Simulation summary

| Crystal | System | Method | Remark | Result |
|---|---|---|---|---|
| amorphous InGaZnO_x (In/Ga/Zn molar ratio 4/2/3) | Zn atom (with a share of the trapped electrons; neighbours O at 1.94 and 2.05 Å; H at 1.69 Å; nearest metal Ga at 2.46 Å; 1.45 Å from the defect) at an O vacancy with one H 2.2 Å away (charge -1; as H on metal; the missing O was bonded to 1 In, 1 Ga and 2 Zn; the metals nearest to the vacant site are Zn at 1.4 Å, Ga at 1.5 Å, Zn at 2.0 Å, In at 2.4 Å and Zn at 3.4 Å) | r2SCAN | not checked against measurements; a learned potential made the glass; it may ionize in a larger cell; metals trap two of the electrons, and in HSE06 such forms are almost never as stable as charge +1; without the cell's charged background, about 0.2 eV higher per unit of positive charge; with the core hole its sign may differ | initial-state Zn 1s binding-energy shift (relative to its element's mean in the defect-free film) 0.91 eV; initial-state Zn 1s binding-energy shift (relative to the same atom without the defect) 0.39 eV |
| S-doped Ge (Fd-3m, 3.12 at.% substitutional S, 1.4×10²¹ cm⁻³) | periodically repeated neutral dopants, lattice constants fixed at the undoped r2SCAN values, no SOC, L-point conduction band edge | TASK on r2SCAN geometries | not checked against measurements; its carriers are neither clearly free nor bound | shift of the valence band edge on doping (aligned at the host's cores) -0.231 eV; spectral weight kept by the valence band edge 90 %; share of the valence band edge on S 3.2 % |